{"compound": "Sr3HfV2O9", "space_group": "#164", "system": "substitutional chromium impurity at the vanadium site (Cr_{V}), site fraction 1/4", "method": "HSE06", "substitutional energy [eV]": 1.56}
{"compound": "ordered PtS0.25Se1.5Te0.25", "space_group": "#1", "system": "substitutional arsenic impurity at the sulfur site (As_{S}), site fraction 1/4", "method": "SevenNet-0 (machine-learned potential)", "remark": "doubtful: it includes the strain energy of another functional's geometry", "substitutional energy [eV]": 0.04}
{"compound": "Ti2CN", "space_group": "#2", "system": "substitutional oxygen impurity at the carbon site (O_{C}) (site 1 of 2), site fraction 1/6", "method": "r2SCAN", "substitutional energy [eV]": -3.53}
{"compound": "Li4Ca2MgSi2N6", "space_group": "#12", "system": "substitutional bismuth impurity at the silicon site (Bi_{Si}), site fraction 1/4", "method": "LDA", "remark": "doubtful: it includes the strain energy of another functional's geometry", "substitutional energy [eV]": 7.89}
{"compound": "BaPd6Si4", "space_group": "#187", "system": "substitutional indium impurity at the silicon site (In_{Si}) (8-fold site), site fraction 1/12", "method": "r2SCAN", "substitutional energy [eV]": 0.31}
{"compound": "Ag2HPO4", "space_group": "P3112", "system": "Cd substituting for Ag (5-fold site), 1 in 6", "method": "r2SCAN+rVV10", "substitutional energy [eV]": -0.67}
{"compound": "Sc2Ir", "space_group": "#227", "system": "substitutional ruthenium impurity at the iridium site (Ru_{Ir}), site fraction 1/8", "method": "r2SCAN", "substitutional energy [eV]": 1.24}
{"compound": "ScNiZn4", "space_group": "Pmma", "system": "W substituting for Sc, 1 in 4", "method": "r2SCAN+SOC", "substitutional energy [eV]": 3.00}
{"compound": "rhombohedral graphite (C)", "system": "sulfur substitutional (S_{C}), site fraction 1/64", "method": "vdW-DF-C09", "remark": "doubtful: it includes the strain energy of another functional's geometry", "substitutional energy [eV]": 3.65}
{"compound": "rhombohedral As2Te3", "system": "substitutional chromium impurity at the tellurium site (Cr_{Te}) (3-fold site), site fraction 1/21", "method": "MACE-MPA-0 (machine-learned potential)", "remark": "doubtful: it includes the strain energy of another functional's geometry", "substitutional energy [eV]": 1.17}
{"compound": "HfRu3C", "space_group": "#221", "system": "substitutional fluorine impurity at the carbon site (F_{C}), site fraction 1/8", "method": "r2SCAN", "substitutional energy [eV]": 3.45}
{"compound": "Hf2S", "space_group": "P-3m1", "system": "W substituting for Hf, 1 in 18", "method": "TM", "remark": "doubtful: it includes the strain energy of another functional's geometry", "substitutional energy [eV]": 2.72}